Calculated properties

Q: What does r²SCAN (VASP) give for interstitial Au at the (111) extrinsic stacking fault in cubic elemental silicon (Si) (space group Fd-3m) (charge +1, relative to its lowest site in the bulk) (remark: not checked against measurements)?
A: The relative energy of the site adjacent to 6 silicon atoms at a distance of 0.0 Å from the middle of the fault is -0.059 eV, the relative energy of the site adjacent to 10 silicon atoms at a distance of 0.3 Å from the middle of the fault is 0.123 eV, the relative energy of the site adjacent to 6 silicon atoms at a distance of 1.7 Å from the middle of the fault is -0.153 eV, the site energy ΔE for 6-fold Si coordination, 3.1 Å from the central plane of the planar defect (lower of 2 different values) is -0.031 eV, the site energy at 3.1 Å from the fault center with 6 Si neighbors (higher of 2 distinct values) is 0.065 eV and the relative energy of the site adjacent to 6 silicon atoms at a distance of 4.6 Å from the middle of the fault is -0.147 eV.

Task: estimate the r²SCAN (VASP) result for Hf on Ag's site at the coherent twin boundary on (111) in Ag (space group Fm-3m) (relative to its site in the bulk) (remark: not checked against measurements).
Answer: site energy at 0.0 Å from the fault center (hexagonal stacking) 0.025 eV, E$_{site}$ at d = 2.4 Å from the fault center (cubic layer) -0.003 eV and E$_{site}$ at d = 4.8 Å from the fault center (cubic layer) 0.002 eV

Q: What does r²SCAN (VASP) give for B on Ga's site at the coherent twin boundary on (111) in GaP (space group F-43m) (a rotation twin, charge 0, relative to its site in the bulk) (remark: not checked against measurements)?
A: The relative energy of the site in a hexagonally stacked layer 1.2 Å from the fault centre towards the anion-terminated face is 0.057 eV, the site energy ΔE in a cubic stacking environment, 2.0 Å from the centre of the planar defect towards the cation-terminated face is -0.007 eV, the site energy at 4.3 Å from the fault center toward the anion face (cubic stacking) is 0.009 eV, the site energy ΔE in a cubic stacking environment, 5.1 Å from the centre of the planar defect towards the cation-terminated face is -0.001 eV and the site energy at 7.5 Å from the fault center toward the anion face (cubic stacking) is 0.001 eV.

Q: What does PBEsol on rescaled r²SCAN geometries (VASP) give for interstitial Li atom at an intrinsic stacking fault (ISF) on (111) in cubic aluminium nitride (AlN) (space group F-43m) (charge +1, relative to its lowest site in the bulk on the polar fault's lower-energy side) (remark: not checked against measurements; uncertain by about 0.02 eV from the potential step across the fault)?
A: The relative defect energy ΔE at a site neighbouring 3 N, 1.4 Å from the fault mid-plane on the cation-face side is 0.477 eV and the relative defect energy ΔE at a site neighbouring 4 N, 4.1 Å from the fault mid-plane on the cation-face side is 0.003 eV.

Task: estimate the r²SCAN+rVV10 on rescaled PBEsol geometries result for the solute Bi on the (110) surface of Mo (space group Im-3m) (unreconstructed, with the step along [1-11], on the vicinal (5 4 -1) surface with terraces 11.5 Å wide, one Bi per 8.1 Å of step, relative to Bi in place of a top-layer Mo atom in the terrace's middle) (remark: not checked against measurements).
Answer: relative energy of the solute on a step-edge Mo lattice site -0.62 eV, site energy E$_{site}$ as an adatom attached to the step edge (bulk reference for the extra host Mo atom) -0.63 eV and terrace adatom site energy E$_{site}$ (bulk reference for the extra host Mo atom) -0.04 eV